- TaSn (space group P6/mmm): r2SCAN meta-GGA density 10.80 g/cm³, energy above competing phases 77 meV/atom, cohesive energy 5.59 eV/atom, states at Fermi level 0.50 per eV per atom
- monoclinic LaMn₃AlN₄ (space group P2₁/c): r2SCAN meta-GGA density 5.57 g/cm³, energy above competing phases 164 meV/atom, cohesive energy 4.91 eV/atom
- CsCl-type RuGa: r2SCAN meta-GGA density 10.52 g/cm³, energy above competing phases 7 meV/atom, cohesive energy 4.88 eV/atom, states at Fermi level 0.88 per eV per atom
- monoclinic Sr₂LaScO₅ (space group C2/m): r2SCAN meta-GGA density 5.19 g/cm³, energy above competing phases 64 meV/atom, cohesive energy 6.25 eV/atom
- Zn3Bi (space group P3): r²SCAN+rVV10 density 7.93 g/cm³, energy above competing phases 78 meV/atom, cohesive energy 1.82 eV/atom, states at Fermi level 0.26 per eV per atom
- BaMoSe4 (space group P4/nbm): r2SCAN meta-GGA density 4.39 g/cm³, cohesive energy 3.99 eV/atom
- tetragonal Ag₃As₂ (space group P4/mmm): r²SCAN+rVV10 density 8.60 g/cm³, energy above competing phases 145 meV/atom, cohesive energy 2.98 eV/atom, states at Fermi level 0.31 per eV per atom
- AgCuO2 (space group C2): r²SCAN+U density 6.75 g/cm³